Simulation summary

| formula | system | method | mean Pb-C bond length [Å] | shortest intermolecular H-H contact [Å] | shortest intermolecular C-H contact [Å] | shortest intermolecular C-C contact [Å] |
|---|---|---|---|---|---|---|
| solid Pb(C14H23)2 (C14H23 has SMILES CC(C)c1cc(C(C)C)c(C(C)C)[cH-]1) | P-1 phase, molecular solid, 1 formula unit in each primitive cell | rev-vdW-DF2 | 2.782 | 2.20 | 2.79 | 3.63 |